First-principles data

1. β-Si3N4(0001) with OH and NH coverages of 6.0 and 6.0 nm⁻², etch step (*N)2(*NH)Si(OH) + H2O(g) + H2O(g) → (*N)(*NH)Si(OH)2 + *NH + H2O(g) (H2O breaking the Si-N back bond (to *N), with a second H2O as the proton's relay), 1.50 nm² cell: rev-vdW-DF2//r²SCAN+rVV10 (remark: r2SCAN+rVV10 missed its lab check on barriers; the surface is metastable, as it has a lower form) activation energy from the adsorbed state 2.02 eV, transition-state energy relative to the separated reactants 0.88 eV, reverse barrier from an intermediate 0.79 eV